Relaxed structures from a DFT study of Rh(CH2CHCH2)3 adsorbed on Rh(211) precovered with 11.2 H per nm²

They can include metastable forms and reference structures, such as a clean host or a free molecule. Learned potentials proposed many of the starting structures, and made any amorphous part.

A slab (C9H35Rh121), relaxed in rev-vdW-DF2 with the first 60 atoms held:
165
Lattice="13.4753 0 0 -2.6951 13.2031 0 0 0 25" pbc="T T F"
Rh 6.738 0 6
Rh -0.27 1.32 6
Rh 6.199 2.641 6
Rh -0.808 3.961 6
Rh 5.66 5.281 6
Rh -1.347 6.601 6
Rh 5.121 7.922 6
Rh -1.887 9.242 6
Rh 4.582 10.562 6
Rh -2.426 11.883 6
Rh 2.156 0.44 6.778
Rh 8.624 1.76 6.778
Rh 1.617 3.081 6.778
Rh 8.085 4.401 6.778
Rh 1.078 5.721 6.778
Rh 7.546 7.042 6.778
Rh 0.539 8.362 6.778
Rh 7.007 9.682 6.778
Rh 0 11.002 6.778
Rh 6.468 12.323 6.778
Rh 11.05 0.88 7.556
Rh 4.043 2.2 7.556
Rh 10.511 3.521 7.556
Rh 3.504 4.841 7.556
Rh 9.972 6.161 7.556
Rh 2.965 7.482 7.556
Rh 9.433 8.802 7.556
Rh 2.426 10.122 7.556
Rh 8.894 11.443 7.556
Rh 1.887 12.763 7.556
Rh 0 0 8.334
Rh 6.468 1.32 8.334
Rh -0.539 2.641 8.334
Rh 5.929 3.961 8.334
Rh -1.078 5.281 8.334
Rh 5.39 6.601 8.334
Rh -1.617 7.922 8.334
Rh 4.851 9.242 8.334
Rh -2.156 10.562 8.334
Rh 4.312 11.883 8.334
Rh 8.894 0.44 9.112
Rh 1.887 1.76 9.112
Rh 8.355 3.081 9.112
Rh 1.347 4.401 9.112
Rh 7.816 5.721 9.112
Rh 0.808 7.042 9.112
Rh 7.277 8.362 9.112
Rh 0.27 9.682 9.112
Rh 6.738 11.002 9.112
Rh -0.269 12.323 9.112
Rh 4.312 0.88 9.89
Rh 10.78 2.2 9.89
Rh 3.773 3.521 9.89
Rh 10.241 4.841 9.89
Rh 3.234 6.161 9.89
Rh 9.702 7.482 9.89
Rh 2.695 8.802 9.89
Rh 9.163 10.122 9.89
Rh 2.156 11.443 9.89
Rh 8.624 12.763 9.89
Rh 13.199 1.317 10.633
Rh 6.187 2.639 10.64
Rh 5.647 5.279 10.642
Rh 12.12 6.608 10.644
Rh 5.113 7.92 10.638
Rh 11.58 9.24 10.642
Rh 4.571 10.562 10.639
Rh 11.04 11.881 10.639
Rh 4.028 13.201 10.639
Rh 12.654 3.963 10.662
Rh 2.128 0.444 11.423
Rh 8.592 1.749 11.423
Rh 1.59 3.08 11.43
Rh 8.058 4.392 11.415
Rh 1.049 5.727 11.44
Rh 7.523 7.036 11.42
Rh 6.98 9.678 11.428
Rh -0.029 10.996 11.41
Rh 6.442 12.32 11.421
Rh 0.522 8.338 11.451
Rh 11.055 0.889 12.183
Rh 4.023 2.197 12.183
Rh 10.506 3.538 12.185
Rh 3.485 4.84 12.192
Rh 9.979 6.154 12.194
Rh 2.953 7.481 12.182
Rh 9.429 8.79 12.196
Rh 2.418 10.13 12.17
Rh 8.889 11.438 12.178
Rh 1.875 12.766 12.178
Rh 13.448 0.03 12.992
Rh 6.421 1.315 13.033
Rh 12.927 2.649 13.037
Rh 5.895 3.949 13.04
Rh 5.34 6.584 13.023
Rh 11.843 7.912 13.019
Rh 4.815 9.234 13.02
Rh 11.285 10.566 13.036
Rh 4.27 11.876 13.014
Rh 12.388 5.248 13.062
Rh 8.358 3.081 13.742
Rh 1.305 4.362 13.736
Rh 7.821 5.708 13.726
Rh 0.261 9.682 13.743
Rh -0.296 12.357 13.742
Rh 8.872 0.425 13.789
Rh 7.251 8.354 13.786
Rh 6.712 11 13.791
Rh 1.824 1.757 13.855
Rh 0.786 7.043 13.972
H 7.128 0.072 14.197
H 6.611 2.739 14.193
H 6.077 5.352 14.181
H -1.02 6.659 14.183
H 5.539 7.998 14.19
H -1.479 9.321 14.185
H 4.978 10.648 14.19
H -2.042 12.015 14.176
Rh 10.769 2.208 14.424
Rh 2.677 8.834 14.449
Rh 8.623 12.761 14.447
Rh 4.245 0.881 14.468
Rh 3.71 3.501 14.46
Rh 10.172 4.804 14.545
Rh 3.232 6.169 14.509
Rh 9.698 7.488 14.469
Rh 9.148 10.127 14.486
Rh 2.12 11.457 14.481
H 9.009 1.802 14.943
H 7.925 7.118 14.932
H 7.367 9.747 14.964
H 0.391 11.098 14.952
H 6.844 12.418 14.969
H 3.68 7.684 15.316
H 4.068 4.914 15.432
H 4.475 2.299 15.497
Rh 12.657 3.904 15.483
H 9.986 8.93 15.451
H 2.943 10.247 15.467
H 9.437 11.551 15.456
H 2.321 12.883 15.498
H 12.671 1.086 15.641
C 1.292 1.54 15.897
H 1.504 0.464 16.034
C -0.123 1.809 16.135
C 1.29 6.185 16.066
C 0.572 7.414 16.066
H 2.393 6.315 16.293
H -0.493 7.437 16.31
C 9.138 4.614 16.449
H 8.116 4.998 16.425
H 1.112 8.324 16.361
H 1.973 2.136 16.518
H 1.646 4.148 16.524
C 0.816 4.866 16.521
C 10.226 5.511 16.566
H 10.014 6.601 16.565
H 9.241 3.593 16.825
C 11.547 5.093 17.014
C 12.785 2.556 17.18
H 12.191 5.943 17.242
H 11.77 2.299 17.493
H 0.42 4.957 17.543
H 11.503 4.405 17.866
H -0.054 2.977 17.963

A slab (C9H35Rh121), relaxed in rev-vdW-DF2 with the first 60 atoms held:
165
Lattice="13.4753 0 0 -2.6951 13.2031 0 0 0 25" pbc="T T F"
Rh 6.738 0 6
Rh -0.27 1.32 6
Rh 6.199 2.641 6
Rh -0.808 3.961 6
Rh 5.66 5.281 6
Rh -1.347 6.601 6
Rh 5.121 7.922 6
Rh -1.887 9.242 6
Rh 4.582 10.562 6
Rh -2.426 11.883 6
Rh 2.156 0.44 6.778
Rh 8.624 1.76 6.778
Rh 1.617 3.081 6.778
Rh 8.085 4.401 6.778
Rh 1.078 5.721 6.778
Rh 7.546 7.042 6.778
Rh 0.539 8.362 6.778
Rh 7.007 9.682 6.778
Rh 0 11.002 6.778
Rh 6.468 12.323 6.778
Rh 11.05 0.88 7.556
Rh 4.043 2.2 7.556
Rh 10.511 3.521 7.556
Rh 3.504 4.841 7.556
Rh 9.972 6.161 7.556
Rh 2.965 7.482 7.556
Rh 9.433 8.802 7.556
Rh 2.426 10.122 7.556
Rh 8.894 11.443 7.556
Rh 1.887 12.763 7.556
Rh 0 0 8.334
Rh 6.468 1.32 8.334
Rh -0.539 2.641 8.334
Rh 5.929 3.961 8.334
Rh -1.078 5.281 8.334
Rh 5.39 6.601 8.334
Rh -1.617 7.922 8.334
Rh 4.851 9.242 8.334
Rh -2.156 10.562 8.334
Rh 4.312 11.883 8.334
Rh 8.894 0.44 9.112
Rh 1.887 1.76 9.112
Rh 8.355 3.081 9.112
Rh 1.347 4.401 9.112
Rh 7.816 5.721 9.112
Rh 0.808 7.042 9.112
Rh 7.277 8.362 9.112
Rh 0.27 9.682 9.112
Rh 6.738 11.002 9.112
Rh -0.269 12.323 9.112
Rh 4.312 0.88 9.89
Rh 10.78 2.2 9.89
Rh 3.773 3.521 9.89
Rh 10.241 4.841 9.89
Rh 3.234 6.161 9.89
Rh 9.702 7.482 9.89
Rh 2.695 8.802 9.89
Rh 9.163 10.122 9.89
Rh 2.156 11.443 9.89
Rh 8.624 12.763 9.89
Rh 6.189 2.635 10.646
Rh 12.653 3.959 10.632
Rh 5.642 5.28 10.644
Rh 12.112 6.603 10.636
Rh 5.106 7.919 10.641
Rh 11.571 9.239 10.642
Rh 4.562 10.564 10.644
Rh 11.039 11.882 10.627
Rh 13.182 1.32 10.662
Rh 4.016 13.201 10.657
Rh 2.132 0.436 11.404
Rh 8.611 1.752 11.411
Rh 1.593 3.08 11.41
Rh 8.057 4.386 11.412
Rh 1.051 5.72 11.405
Rh 7.52 7.04 11.403
Rh 0.507 8.359 11.419
Rh 6.97 9.683 11.411
Rh -0.024 11.002 11.413
Rh 6.447 12.326 11.409
Rh 4.041 2.193 12.198
Rh 10.504 3.509 12.182
Rh 3.499 4.831 12.201
Rh 9.956 6.161 12.169
Rh 2.963 7.489 12.178
Rh 9.411 8.816 12.2
Rh 2.421 10.127 12.181
Rh 8.881 11.453 12.168
Rh 1.874 12.78 12.231
Rh 11.05 0.878 12.271
Rh 0.002 0.009 13.017
Rh 5.915 3.949 13.04
Rh -1.073 5.266 12.993
Rh 5.36 6.597 13.039
Rh 11.818 7.925 13.029
Rh 4.811 9.239 13.049
Rh -2.162 10.59 13.001
Rh 6.446 1.315 13.056
Rh 12.934 2.628 13.05
Rh 4.29 11.88 13.056
Rh 8.886 0.435 13.746
Rh 1.874 1.754 13.716
Rh 8.369 3.07 13.72
Rh 1.331 4.399 13.749
Rh 7.783 5.711 13.732
Rh 7.238 8.365 13.736
Rh 6.739 11.01 13.702
Rh -0.313 12.338 13.726
Rh 0.796 7.059 13.752
Rh 0.248 9.665 13.759
H 11.764 3.848 14.085
H 7.133 0.077 14.224
H 6.595 2.714 14.214
H 6.064 5.363 14.217
H -0.918 6.693 14.166
H 5.501 7.995 14.216
H -1.532 9.326 14.195
H 5.001 10.649 14.206
H 10.267 11.587 14.167
Rh 3.738 3.534 14.453
Rh 10.198 4.875 14.455
Rh 3.195 6.174 14.481
Rh 9.636 7.457 14.492
Rh 2.626 8.795 14.476
Rh 9.137 10.094 14.487
Rh 2.115 11.407 14.475
Rh 4.198 0.901 14.567
Rh 10.762 2.243 14.642
H 0.47 2.959 14.57
Rh 8.656 12.726 14.614
H 0.364 11.082 14.946
H 1.452 5.798 14.965
H 10.057 0.63 15.141
H 8.82 5.853 15.189
H 10.783 6.346 15.224
H 8.341 8.6 15.171
H 2.427 12.835 15.383
Rh 0.021 1.264 15.491
H 3.978 4.97 15.466
H 3.388 7.587 15.512
H 2.865 10.207 15.516
C 8.635 11.349 16.352
H -2.16 12.012 16.408
C 3.088 1.02 16.54
C 4.322 1.722 16.548
H 1.949 2.825 16.517
H 11.383 4.204 16.454
H 9.309 10.447 16.451
H 4.29 2.824 16.622
C 11.36 3.113 16.607
C 1.799 1.742 16.66
C 10.087 2.512 16.7
H 9.197 3.145 16.72
H 7.614 11.164 16.693
C 9.257 12.579 16.741
C 10.69 12.825 16.809
H 0.397 13.178 16.869
H 5.223 1.283 16.984
C 12.637 2.515 17.007
H 9.967 1.541 17.185
H -0.084 3.282 17.214
H 11.326 0.054 17.327
H 1.416 1.569 17.678
H -2.44 13.155 17.798
H 12.534 1.83 17.862

A slab (C9H35Rh121), relaxed in rev-vdW-DF2 with the first 60 atoms held:
165
Lattice="13.4753 0 0 -2.6951 13.2031 0 0 0 25" pbc="T T F"
Rh 6.738 0 6
Rh -0.27 1.32 6
Rh 6.199 2.641 6
Rh -0.808 3.961 6
Rh 5.66 5.281 6
Rh -1.347 6.601 6
Rh 5.121 7.922 6
Rh -1.887 9.242 6
Rh 4.582 10.562 6
Rh -2.426 11.883 6
Rh 2.156 0.44 6.778
Rh 8.624 1.76 6.778
Rh 1.617 3.081 6.778
Rh 8.085 4.401 6.778
Rh 1.078 5.721 6.778
Rh 7.546 7.042 6.778
Rh 0.539 8.362 6.778
Rh 7.007 9.682 6.778
Rh 0 11.002 6.778
Rh 6.468 12.323 6.778
Rh 11.05 0.88 7.556
Rh 4.043 2.2 7.556
Rh 10.511 3.521 7.556
Rh 3.504 4.841 7.556
Rh 9.972 6.161 7.556
Rh 2.965 7.482 7.556
Rh 9.433 8.802 7.556
Rh 2.426 10.122 7.556
Rh 8.894 11.443 7.556
Rh 1.887 12.763 7.556
Rh 0 0 8.334
Rh 6.468 1.32 8.334
Rh -0.539 2.641 8.334
Rh 5.929 3.961 8.334
Rh -1.078 5.281 8.334
Rh 5.39 6.601 8.334
Rh -1.617 7.922 8.334
Rh 4.851 9.242 8.334
Rh -2.156 10.562 8.334
Rh 4.312 11.883 8.334
Rh 8.894 0.44 9.112
Rh 1.887 1.76 9.112
Rh 8.355 3.081 9.112
Rh 1.347 4.401 9.112
Rh 7.816 5.721 9.112
Rh 0.808 7.042 9.112
Rh 7.277 8.362 9.112
Rh 0.27 9.682 9.112
Rh 6.738 11.002 9.112
Rh -0.269 12.323 9.112
Rh 4.312 0.88 9.89
Rh 10.78 2.2 9.89
Rh 3.773 3.521 9.89
Rh 10.241 4.841 9.89
Rh 3.234 6.161 9.89
Rh 9.702 7.482 9.89
Rh 2.695 8.802 9.89
Rh 9.163 10.122 9.89
Rh 2.156 11.443 9.89
Rh 8.624 12.763 9.89
Rh 6.187 2.637 10.632
Rh 12.655 3.963 10.637
Rh 5.63 5.278 10.648
Rh 12.115 6.598 10.639
Rh 5.102 7.923 10.643
Rh 11.571 9.238 10.639
Rh 4.565 10.563 10.646
Rh 11.034 11.879 10.641
Rh 4.031 13.2 10.636
Rh 13.189 1.317 10.655
Rh 8.601 1.755 11.404
Rh 1.6 3.065 11.439
Rh 8.049 4.402 11.418
Rh 1.065 5.713 11.419
Rh 7.509 7.036 11.421
Rh 0.518 8.36 11.413
Rh 6.976 9.68 11.421
Rh -0.035 11 11.417
Rh 6.449 12.326 11.408
Rh 2.116 0.446 11.456
Rh 11.041 0.889 12.214
Rh 4.029 2.19 12.183
Rh 10.491 3.511 12.172
Rh 3.492 4.819 12.238
Rh 9.981 6.152 12.192
Rh 2.97 7.489 12.186
Rh 9.439 8.813 12.177
Rh 2.426 10.124 12.189
Rh 8.895 11.461 12.197
Rh 1.888 12.755 12.167
Rh 6.446 1.311 13.003
Rh 12.935 2.618 13.005
Rh 5.92 3.93 13.024
Rh 12.385 5.268 13.017
Rh 5.382 6.635 13.048
Rh 11.832 7.93 13
Rh 11.29 10.559 13.011
Rh 4.282 11.881 13.01
Rh 13.444 0.03 13.076
Rh 4.846 9.244 13.058
Rh 8.329 3.069 13.711
Rh 1.327 4.377 13.743
Rh -0.273 12.322 13.748
Rh 8.89 0.434 13.766
Rh 7.812 5.733 13.77
Rh 0.775 7.045 13.767
Rh 7.303 8.389 13.756
Rh 0.222 9.669 13.751
Rh 6.748 11.027 13.757
Rh 1.817 1.712 13.978
H 11.871 3.857 14.04
H 6.113 5.364 14.138
H -2.022 11.952 14.191
Rh 4.327 0.901 14.443
H 7.545 1.521 14.423
H 0.052 5.529 14.445
Rh 9.721 7.492 14.449
H 5.415 12.102 14.448
Rh 3.722 3.496 14.524
Rh 10.235 4.859 14.489
Rh 3.152 6.178 14.493
H -0.545 8.148 14.455
Rh 2.621 8.806 14.505
H 6.104 9.526 14.484
Rh 9.168 10.15 14.515
Rh 2.136 11.446 14.463
Rh 8.594 12.754 14.517
Rh 10.703 2.192 14.578
H 5.468 3.489 14.639
H 4.768 6.722 14.696
H 4.268 9.102 14.73
H 8.447 4.499 14.922
H 7.92 7.127 14.95
H 0.377 11.088 14.95
H 10.238 8.939 15.218
H 10.666 6.336 15.357
H 2.507 12.86 15.391
Rh 13.088 1.539 15.477
H 3.746 4.947 15.541
H 2.905 7.485 15.638
H 2.728 10.197 15.56
C 2.261 1.307 16.197
C 3.626 1.845 16.182
H 2.225 0.223 16.366
H 3.653 2.963 16.411
C 10.814 3.172 16.483
H 10.426 4.225 16.477
C 9.353 10.788 16.516
C 9.862 2.129 16.571
H 8.799 2.374 16.593
H -0.669 3.931 16.635
C 9.027 12.203 16.556
C 1.175 2.049 16.818
C 12.241 3.005 16.8
H 1.343 3.133 16.846
H 10.374 10.536 16.832
H 4.357 1.39 16.87
H 8.002 12.429 16.893
C 10.061 13.184 16.901
H 8.595 10.118 16.951
H -2.423 12.717 17.006
H 10.134 1.188 17.05
H 12.49 0.557 17.799
H 0.871 1.657 17.798
H 12.402 2.633 17.823

A slab (C9H35Rh121), relaxed in rev-vdW-DF2 with the first 60 atoms held:
165
Lattice="13.4753 0 0 -2.6951 13.2031 0 0 0 25" pbc="T T F"
Rh 6.738 0 6
Rh -0.27 1.32 6
Rh 6.199 2.641 6
Rh -0.808 3.961 6
Rh 5.66 5.281 6
Rh -1.347 6.601 6
Rh 5.121 7.922 6
Rh -1.887 9.242 6
Rh 4.582 10.562 6
Rh -2.426 11.883 6
Rh 2.156 0.44 6.778
Rh 8.624 1.76 6.778
Rh 1.617 3.081 6.778
Rh 8.085 4.401 6.778
Rh 1.078 5.721 6.778
Rh 7.546 7.042 6.778
Rh 0.539 8.362 6.778
Rh 7.007 9.682 6.778
Rh 0 11.002 6.778
Rh 6.468 12.323 6.778
Rh 11.05 0.88 7.556
Rh 4.043 2.2 7.556
Rh 10.511 3.521 7.556
Rh 3.504 4.841 7.556
Rh 9.972 6.161 7.556
Rh 2.965 7.482 7.556
Rh 9.433 8.802 7.556
Rh 2.426 10.122 7.556
Rh 8.894 11.443 7.556
Rh 1.887 12.763 7.556
Rh 0 0 8.334
Rh 6.468 1.32 8.334
Rh -0.539 2.641 8.334
Rh 5.929 3.961 8.334
Rh -1.078 5.281 8.334
Rh 5.39 6.601 8.334
Rh -1.617 7.922 8.334
Rh 4.851 9.242 8.334
Rh -2.156 10.562 8.334
Rh 4.312 11.883 8.334
Rh 8.894 0.44 9.112
Rh 1.887 1.76 9.112
Rh 8.355 3.081 9.112
Rh 1.347 4.401 9.112
Rh 7.816 5.721 9.112
Rh 0.808 7.042 9.112
Rh 7.277 8.362 9.112
Rh 0.27 9.682 9.112
Rh 6.738 11.002 9.112
Rh -0.269 12.323 9.112
Rh 4.312 0.88 9.89
Rh 10.78 2.2 9.89
Rh 3.773 3.521 9.89
Rh 10.241 4.841 9.89
Rh 3.234 6.161 9.89
Rh 9.702 7.482 9.89
Rh 2.695 8.802 9.89
Rh 9.163 10.122 9.89
Rh 2.156 11.443 9.89
Rh 8.624 12.763 9.89
Rh 13.193 1.325 10.648
Rh 6.188 2.636 10.649
Rh 12.658 3.961 10.637
Rh 5.652 5.281 10.639
Rh 12.114 6.599 10.638
Rh 5.109 7.922 10.643
Rh 11.576 9.238 10.634
Rh 4.57 10.564 10.644
Rh 11.038 11.878 10.629
Rh 4.018 13.2 10.658
Rh 2.136 0.443 11.393
Rh 8.603 1.751 11.418
Rh 8.053 4.39 11.429
Rh 1.058 5.712 11.42
Rh 7.513 7.035 11.428
Rh 0.515 8.35 11.417
Rh 6.981 9.681 11.423
Rh -0.023 10.994 11.407
Rh 6.447 12.321 11.419
Rh 1.585 3.097 11.463
Rh 11.047 0.901 12.198
Rh 4.038 2.189 12.199
Rh 10.517 3.511 12.196
Rh 3.49 4.834 12.182
Rh 9.956 6.149 12.194
Rh 2.962 7.482 12.181
Rh 9.42 8.794 12.177
Rh 2.423 10.129 12.192
Rh 8.889 11.452 12.188
Rh 1.876 12.77 12.214
Rh 0.008 -0.001 12.991
Rh 12.93 2.626 13.038
Rh 5.878 3.942 13.03
Rh 12.371 5.246 12.979
Rh 5.342 6.591 13.038
Rh 11.809 7.918 13.021
Rh 4.814 9.237 13.019
Rh 11.281 10.582 12.994
Rh 4.288 11.889 13.034
Rh 6.433 1.31 13.054
Rh 1.839 1.756 13.715
Rh 0.786 7.035 13.721
Rh -0.323 12.328 13.684
Rh 8.929 0.467 13.765
Rh 8.384 3.05 13.751
Rh 7.785 5.711 13.788
Rh 7.255 8.362 13.793
Rh 0.219 9.682 13.773
Rh 6.733 11.005 13.791
Rh 1.243 4.397 13.915
H -0.975 6.66 14.136
H 7.171 0.103 14.195
H 6.63 2.705 14.19
H 6.062 5.364 14.201
H 5.515 8.01 14.196
H -1.513 9.36 14.193
H 4.987 10.645 14.194
Rh 3.684 3.5 14.449
Rh 9.172 10.12 14.45
Rh 8.694 12.758 14.437
Rh 10.243 4.849 14.458
Rh 3.199 6.139 14.473
Rh 9.688 7.482 14.49
Rh 2.671 8.796 14.482
Rh 2.13 11.438 14.481
Rh 4.109 0.855 14.632
Rh 10.813 2.22 14.582
H 8.433 4.463 14.914
H 0.919 8.47 14.937
H 0.398 11.05 14.925
H 6.892 12.388 14.93
H 7.91 7.105 14.967
H 7.387 9.783 14.964
Rh -0.142 1.175 15.401
H 4.607 2.378 15.385
H 4.093 4.917 15.399
H 2.49 12.86 15.396
H 10.521 6.287 15.456
H 3.487 7.573 15.453
H 9.978 8.915 15.46
H 2.938 10.227 15.477
H -1.589 11.896 15.513
H -0.826 4.445 15.644
C 0.224 4.194 15.834
C 1.111 5.303 15.942
H 0.649 6.298 15.989
C -1.957 12.585 16.287
C 3.003 0.654 16.509
C 0.496 2.923 16.508
H 9.645 1.024 16.647
C 10.584 1.591 16.637
C 10.484 3.006 16.608
H 2.01 5.197 16.56
C 1.547 0.421 16.765
H 1.563 2.848 16.754
H 9.498 3.45 16.763
H 10.771 12.13 16.941
H 0.85 12.983 16.901
C 11.807 0.845 16.951
H 11.322 3.613 16.957
H 8.905 12.97 17.048
H 3.335 1.543 17.06
H -0.099 2.837 17.432
H 1.23 0.855 17.722
H 12.357 1.194 17.837

A slab (C9H35Rh121), relaxed in rev-vdW-DF2 with the first 60 atoms held:
165
Lattice="13.4753 0 0 -2.6951 13.2031 0 0 0 27.5" pbc="T T F"
Rh 6.738 0 6
Rh -0.27 1.32 6
Rh 6.199 2.641 6
Rh -0.808 3.961 6
Rh 5.66 5.281 6
Rh -1.347 6.601 6
Rh 5.121 7.922 6
Rh -1.887 9.242 6
Rh 4.582 10.562 6
Rh -2.426 11.883 6
Rh 2.156 0.44 6.778
Rh 8.624 1.76 6.778
Rh 1.617 3.081 6.778
Rh 8.085 4.401 6.778
Rh 1.078 5.721 6.778
Rh 7.546 7.042 6.778
Rh 0.539 8.362 6.778
Rh 7.007 9.682 6.778
Rh 0 11.002 6.778
Rh 6.468 12.323 6.778
Rh 11.05 0.88 7.556
Rh 4.043 2.2 7.556
Rh 10.511 3.521 7.556
Rh 3.504 4.841 7.556
Rh 9.972 6.161 7.556
Rh 2.965 7.482 7.556
Rh 9.433 8.802 7.556
Rh 2.426 10.122 7.556
Rh 8.894 11.443 7.556
Rh 1.887 12.763 7.556
Rh 0 0 8.334
Rh 6.468 1.32 8.334
Rh -0.539 2.641 8.334
Rh 5.929 3.961 8.334
Rh -1.078 5.281 8.334
Rh 5.39 6.601 8.334
Rh -1.617 7.922 8.334
Rh 4.851 9.242 8.334
Rh -2.156 10.562 8.334
Rh 4.312 11.883 8.334
Rh 8.894 0.44 9.112
Rh 1.887 1.76 9.112
Rh 8.355 3.081 9.112
Rh 1.347 4.401 9.112
Rh 7.816 5.721 9.112
Rh 0.808 7.042 9.112
Rh 7.277 8.362 9.112
Rh 0.27 9.682 9.112
Rh 6.738 11.002 9.112
Rh -0.269 12.323 9.112
Rh 4.312 0.88 9.89
Rh 10.78 2.2 9.89
Rh 3.773 3.521 9.89
Rh 10.241 4.841 9.89
Rh 3.234 6.161 9.89
Rh 9.702 7.482 9.89
Rh 2.695 8.802 9.89
Rh 9.163 10.122 9.89
Rh 2.156 11.443 9.89
Rh 8.624 12.763 9.89
Rh 13.193 1.318 10.646
Rh 6.185 2.639 10.641
Rh 12.651 3.961 10.648
Rh 5.646 5.28 10.642
Rh 5.108 7.92 10.645
Rh 11.575 9.24 10.644
Rh 4.566 10.562 10.649
Rh 11.036 11.881 10.643
Rh 4.027 13.2 10.649
Rh 12.112 6.599 10.65
Rh 2.128 0.432 11.419
Rh 8.595 1.754 11.414
Rh 1.587 3.075 11.416
Rh 8.054 4.396 11.41
Rh 1.056 5.717 11.41
Rh 7.518 7.035 11.418
Rh 0.508 8.357 11.418
Rh 6.978 9.677 11.416
Rh -0.031 10.996 11.411
Rh 6.446 12.318 11.409
Rh 11.053 0.882 12.185
Rh 4.044 2.199 12.18
Rh 10.513 3.521 12.188
Rh 3.507 4.843 12.181
Rh 9.973 6.16 12.19
Rh 2.967 7.484 12.185
Rh 9.434 8.8 12.182
Rh 2.427 10.123 12.189
Rh 8.897 11.443 12.181
Rh 1.888 12.76 12.189
Rh 6.43 1.325 13.027
Rh 12.902 2.631 13.024
Rh 5.912 3.958 12.995
Rh 12.367 5.276 13.02
Rh 5.358 6.585 13.031
Rh 11.821 7.926 13.034
Rh 4.817 9.233 13.024
Rh 11.302 10.559 12.997
Rh 4.281 11.877 13.022
Rh 10.749 13.186 13.031
Rh 8.318 3.076 13.741
Rh 8.881 0.44 13.769
Rh 1.879 1.756 13.773
Rh 1.335 4.4 13.771
Rh 7.776 5.713 13.751
Rh 0.795 7.043 13.772
Rh 7.269 8.357 13.773
Rh 0.231 9.679 13.751
Rh 6.726 11.001 13.771
Rh -0.306 12.313 13.751
H 7.53 1.532 14.437
H 0.563 2.862 14.446
H 0.014 5.507 14.448
H 5.953 9.465 14.447
H 1.081 0.221 14.458
Rh 4.282 0.883 14.465
Rh 10.75 2.185 14.47
Rh 3.752 3.519 14.455
Rh 10.224 4.837 14.478
Rh 3.199 6.153 14.465
H 6.466 6.828 14.459
Rh 9.669 7.485 14.47
H -0.536 8.145 14.459
Rh 2.664 8.787 14.468
Rh 9.143 10.12 14.458
Rh 2.135 11.438 14.479
H 5.408 12.109 14.45
Rh 8.591 12.753 14.465
H 8.465 4.47 14.939
H 0.364 11.075 14.961
H 4.592 2.316 15.431
H 11.527 0.975 15.482
H 11.033 3.619 15.463
H 3.952 4.932 15.489
H 10.482 6.271 15.465
H 3.439 7.578 15.482
H 9.934 8.907 15.469
H 2.95 10.219 15.458
H 9.368 11.539 15.479
H 2.408 12.877 15.458
H 6.482 4.452 16.314
H 8.571 2.132 16.57
H 7.473 0.828 17.273
H 8.759 4.499 17.307
C 6.597 4.708 17.37
C 8.121 1.687 17.461
H 4.597 2.423 17.694
H 5.786 5.303 17.796
C 7.896 4.757 17.932
H 5.201 0.77 18.25
C 5.112 1.838 18.458
C 8.767 1.852 18.708
H 9.673 2.462 18.774
Rh 6.976 3.026 18.803
C 8.07 4.888 19.33
H 4.691 4.381 19.408
C 5.181 2.299 19.789
H 9.073 4.791 19.751
H 7.459 0.556 19.86
C 8.105 1.436 19.889
H 7.369 5.479 19.921
C 5.253 3.689 20.038
H 5.388 1.594 20.597
H 8.542 1.67 20.861
H 5.453 4.035 21.053
